Simulation summary

crystal & space group & case & functional & remark & result \\
\hline
SnSi₂CGe₂ & Imm2, no. 44 & neutral missing silicon atom (v(Si)) (next to 4 Ge), 30-atom host supercell, chemical potentials taken from the elemental phases & MACE-MPA-0 (machine-learned potential) & doubtful: it relaxed to a cell whose proportions differ from the given one's by over 8% & E_f 0.24 eV \\
triiron aluminide & - & film, in (110) orientation,, ca. 8 Å thick & DFT (r2SCAN) & - & calculated E_g 0.00 eV \\
ordered Ga₀.₅Al₀.₅As₀.₅Sb₀.₅ (112̄0) surface & P3m1, no. 156 & 4.2 Å slab & SevenNet-l3i5 (machine-learned potential) & - & surface energy 0.39 J m⁻² \\
niobium tungsten molybdenum selenide (NbW₂MoSe₈) & Pmm2, no. 25 & neutral molybdenum antisite on the selenium site (Mo(Se)) (next to 1 Nb and 2 W), 24-atom host supercell & rev-vdW-DF2 & - & average outward breathing displacement of the defect's nearest neighbours -0.017 angstrom; maximum atomic displacement in the host lattice 0.249 angstrom \\
Zn₃S₂Se (100) surface & Imm2, no. 44 & 7.7 Å slab & MACE-MPA-0 (machine-learned potential) & - & surface energy 0.38 J m⁻² \\
ordered Hf₀.₅Ti₀.₅N (010) surface & Pmmn, no. 59 & 8.7 Å slab & DFT-PBEsol & - & DOS within ~0.2 eV of E_F 0.419 states/eV per atom \\
Ag2S & Cmcm & (010) surface, 13.9 Å film & PET-OMAD-S (machine-learned potential) & - & surface energy 0.23 J m⁻² \\
zinc-blende GaSb & F-43m & (110) surface, 8.8 Å film & DFT-PBE & - & average nearest-neighbor distance ⟨d_NN⟩ 2.677 angstrom; film thickness (nucleus to nucleus) 7.170 angstrom; shortest interatomic contact 2.665 angstrom \\
ordered In₀.₂Al₀.₈P₀.₅As₀.₅ & Cm, no. 8 & - & DFT-PBEsol & - & V/N 23.0 Å^3/atom \\
barium lead zirconium oxide (BaPbZr₂O₆) & Pmm2, no. 25 & aluminum atom occupying a lead lattice site (Al(Pb)), 1 in every 4 substituted & DFT-PBEsol & - & cell parameter a 4.211 angstrom; cell parameter along the b axis 8.307 angstrom; c 4.200 angstrom; doped-site bond distance d_avg, averaged over the 4 nearest neighbours 1.824 angstrom; change in average atomic volume 0.575 % \\
ordered SrHf₀.₅Zr₀.₅O₃ & P4/mmm, no. 123 & - & DFT-PBE & - & elastic constant C44 77.87 GPa \\
In₅NP₂As₂ (112̄0) surface & R3m, no. 160 & 4.2 Å slab & PET-OMat-S (machine-learned potential) & - & surface energy 0.32 J m⁻² \\
lithium scandium telluride (LiScTe₂) & R3m, no. 160 & (112̄0) surface plane, 9.2 Å slab & hybrid DFT (HSE06) & - & calculated direct gap E_g,dir 1.549 eV \\
ordered Hf₀.₇₅Ti₀.₂₅O₂ & Fmm2, no. 42 & tantalum atom occupying a hafnium lattice site (Ta(Hf)) (4-fold site), 1 in every 6 substituted & DFT-PBE & - & calculated widest DOS gap near the Fermi level E_F 3.337 eV; calculated E_LUMO − E_HOMO 0.000 eV \\
Mg3F2Br4 & I4/mmm & (100) surface, 11.8 Å film & DFT-PBE & - & ionization potential 7.25 eV \\
ordered W₀.₅Mo₀.₅S₀.₅Te₁.₅ & P3m1, no. 156 & neutral native sulfur interstitial (Sᵢ), 24-atom host supercell & rev-vdW-DF2 & - & maximum local spin moment 0.022 Bohr magnetons \\